Calculated properties

Task: estimate the r2SCAN result for a Ge–Hf defect pair (Ge_Al–Hf_Al) in AlN (charge 0, atom: N with 3 Al at 1.80 to 2.00 Å and 1 Hf at 2.00 Å, 2.0 Å from the defect).
Answer: ground-state Bader charge of N -2.17 e and defect-induced change in the Bader charge on nitrogen 0.24 e

Task: estimate the LDA on r2SCAN+rVV10 geometries result for polar o-phase (Pca21) Hf₀.₅Zr₀.₅O₂(001) with RuAl(110) top and bottom contacts shorted together (8 cation planes thick, ordered alloy, CsCl-type RuAl strained to fit the film, abrupt single-domain model, polarization counted from cubic fluorite, with 1/2 O removed and 1/2 N added for each outermost cation at its top interface, polarized away from the top interface) (remark: not checked against measurements; includes any change in the interface's reconstruction).
Answer: energy change from the stoichiometric interface (relative to O2 and N2 at 0 K, uncorrected) 2.42 eV per O replaced

Q: What does r2SCAN on HSE06 geometries give for Y on Ti's site in rutile TiO2 (space group P42/mnm) (charge 0, spin 1/2, about C1 symmetry)?
A: The sum of O atomic spin populations is 1.08 electrons, the sum of Ti atomic spin populations is -0.09 electrons and the sum of Y atomic spin populations is 0.00 electrons.

Q: What does HSE06 on r2SCAN geometries give for a Zn atom (bonded to 4 O; 3.86 Å from the defect) at interstitial H (charge -1; as H on metal; nearest metals Zn at 1.6 Å, Ga at 1.7 Å, Ga at 3.1 Å, Zn at 3.2 Å and Zn at 3.4 Å) in amorphous ternary oxide containing gallium and zinc in a mole ratio of 1 to 5 (remark: such values missed their lab check; a learned potential made the glass; usually not the lowest form at this charge)?
A: The electric quadrupole interaction constant C_Q(⁶⁷Zn) is -29.2 MHz.

Task: estimate the rev-vdW-DF2 result for SiH₄ on the Si-terminated PtSi(011) surface (axes b < a < c) with a precoverage of 5.7 F per nm² (1.58 nm² of surface per periodic cell) (remark: the surface itself rearranges; the layer rearranges into a lower form than its reference; it may split as it lands).
Answer: total net Bader charge summed over the adsorbate atoms 0.05 e, ΔΦ_ads -0.14 eV and harmonic ν_max of the adsorbate 2200 cm-1

Q: What does RPBE//rev-vdW-DF2 give for the reaction H2O* + O* → 2 OH* on Al/Rh-terminated RhAl(110) precovered with 8.9 O per nm² (1.01 nm² of surface per periodic cell) (remark: the surface itself rearranges; the layer rearranges into a higher form than its reference, and a lower one may exist; may include a further rebuilding of the surface)?
A: The activation barrier with respect to the separately adsorbed reactants is 0.24 eV, the ETS − E(separately adsorbed products) is 0.99 eV and the ΔΔE_TS (covered − clean, each vs. gas phase) is -0.38 eV.

Task: estimate the RPBE result for Zr solute at the Σ7(321)[1̄11] STGB of fcc Cu (one solute per 0.96 nm² of boundary area) (remark: only its sign in r2SCAN was checked against measurements).
Answer: Rice-Wang embrittlement energy per solute atom, signed negative for embrittlers and positive for cohesion enhancers, solute at its lowest-energy site on either fracture surface 0.59 eV

Task: estimate the r2SCAN with a full core hole result for an O atom (neighbours Ga at 2.02 Å (which has 4 O), In at 2.10 Å (5 O), Ga at 2.20 Å (5 O), In at 2.23 Å (5 O); 2.4 Å from the defect) at an O vacancy (charge 0; the missing O was bonded to 3 In and 1 Ga; nearest metals Ga at 1.8 Å, In at 2.0 Å, In at 2.0 Å, In at 2.8 Å and In at 3.6 Å) in amorphous ternary oxide containing indium and gallium in a mole ratio of 1 to 2 (broadened by 1 eV, energy scale aligned to the experimental peak of ZnO) (remark: such values missed their lab check; a learned potential made the glass).
Answer: O K-edge XANES onset energy at σ = 0.25 Mb 531.58 eV, E_centroid (O K-edge XAS, 528–548 eV) 538.24 eV, O K-edge XAS peak position (1st of 3 peaks) 533.2 eV, absorption peak position E_peak at the O K edge (peak 2 of 3) 540.7 eV and hν at O K-edge XAS peak 3 of 3 544.3 eV

Q: What does r2SCAN give for BP (F-43m) with Si on 6.25% of the P sites (2.7×10²¹ cm⁻³) (periodic array of neutral dopants, at the undoped r2SCAN lattice, no spin-orbit coupling) (remark: not checked against measurements)?
A: The Fermi energy measured down from the top of the valence band in the dopant-free host with as many holes and a uniform neutralizing background is 0.550 eV.

Q: What does rev-vdW-DF2 give for CHCHCH on Ni-terminated δ-Ni₂Si(100) (b < a < c setting) with 19.1 Si nm⁻² preadsorbed (1.05 nm² of surface per periodic cell) (remark: the surface itself rearranges; the layer rearranges into a lower form than its reference; an adsorbed state may be short-lived)?
A: The nearest surface Si distance from adsorbate C is 1.86 angstrom, the r(C–H) within the adsorbate is 1.10 angstrom and the maximum C-C bond length within the adsorbate is 1.49 angstrom.

Q: What does HISS + transition-state theory with a kT/h prefactor give for a Si dangling bond (backed by two Si and one Ge, a model of the Pb1 centre) near the interface of SiO₂ on biaxially strained Si₀.₇₅Ge₀.₂₅(001) (in-plane lattice constant of Si) (1.0 Å into the Si0.75Ge0.25 from interface 1, total charge 0, reaction: Si-H → H in one of that atom's back bonds) (remark: one path at one site in one model; the same calculation in HSE06 missed its lab check)?
A: The log₁₀ of the forward reaction rate (s⁻¹) including zero-point energy at 125 °C is -13.7 and the log₁₀ of the forward reaction rate (s⁻¹) including zero-point energy at 400 °C is -2.6.

Q: What does HSE06 (partly with r2SCAN force constants) + T-matrix and Boltzmann transport give for a Ta-on-C substitution (Ta_C) in 4H-SiC (4H crystal with 1E20 cm-3 defects of charge +2 and spin 2S = 1, Ta sitting off the k-type C lattice site, carrier-phonon scattering omitted) (remark: the same calculation in r2SCAN missed its lab check on dopants that give free carriers; the defect's scattering is probably a little low; leaves out scattering by the defect's spin or reorientation; from a small supercell, whose images affect the defect strongly)?
A: The phonon thermal conductivity normal to the c-axis at room temperature is 99.2 W/(m K) and the κph(300 K) along c is 94.8 W/(m K).